Simulation summary

Q: What does r²SCAN give for Gd2ReC2 [Pnma, No. 62]?
A: The mean Bader charge on gadolinium atoms is 1.57 e, the mean Bader charge on rhenium atoms is 0.13 e and the mean Bader charge on carbon atoms is -1.64 e.

Task: estimate the r2SCAN shifted to the HSE06 gap result for KBe2PH2 [Cmcm, No. 63].
Answer: n_a(589 nm) 2.07, refractive index at 589 nm for light polarized along b 2.17 and c-axis refractive index at 589 nm 2.19

Task: estimate the r2SCAN shifted to the HSE06 gap result for Tl2U3O8(TeO3)2 [P-1, No. 2].
Answer: refractive index extrapolated to infinite wavelength 1.98, ion-clamped dielectric constant 3.94, index of refraction at 589 nm 2.04, double refraction at long wavelengths 0.112, 589 nm birefringence 0.112 and Abbe number V_d 25

Q: What does r²SCAN give for Mg5Au3In [P63/mcm, No. 193]?
A: The product of resistivity and electron mean free path along the least favourable axis is 16.4 ×10⁻¹⁶ Ω m².

Task: estimate the r2SCAN+U+rVV10 result for NaHg2MnCl8 [P-1, No. 2].
Answer: magnitude of the Mn spin magnetic moment with spin-orbit coupling 3.76 μ_B and net spin moment with SOC 4.00 μB per formula unit

Q: What does r²SCAN give for RbTl2RuF6 [Pmmn, No. 59]?
A: The cell volume per atom is 20.0 Å^3/atom.

Q: What does r²SCAN give for CsCe2(PO4)3 [R-3c, No. 167]?
A: The cesium electric field gradient (V_zz) is -9.74 ×10²¹ V/m², the EFG asymmetry parameter η at the Cs site is 0.00, the Cs quadrupolar coupling magnitude is 0.808 MHz, the highest nuclear quadrupole resonance frequency of cesium is 0.173 MHz, the cerium electric field gradient (V_zz) is -7.97 ×10²¹ V/m² and the EFG asymmetry parameter η at the Ce site is 0.00.

Q: What does r2SCAN+rVV10 give for Sr11Cd6Sb12 [C2/m, No. 12]?
A: The a-axis electron effective mass is 0.30 m_e, the electron effective mass along the b axis is 0.40 m_e and the conduction-band effective mass normal to the (001) plane is 5.2 m_e.

Q: What does r²SCAN give for La6NbO12 [R-3, No. 148]?
A: The T_Curie is 80 K, the MFA critical temperature T_c is 116 K, the Weiss constant θ is 116 K and the magnon bandwidth is 726 meV.

Q: What does r2SCAN+U give for MgZnCoF6 [P-31c, No. 163]?
A: The cell volume per atom is 11.1 Å^3/atom.

Q: What does r²SCAN give for Pd8SbAs2 [C2/m, No. 12]?
A: The C_abs/V of a small sphere in water (400–700 nm) is 19 μm²/μm³ and the C_abs/V of a small sphere in water (700–1350 nm) is 5.0 μm²/μm³.

Q: What does HSE give for Cs2InW3O12 [R-3m, No. 166]?
A: The calculated E_g (one spin channel) is 4.04 eV.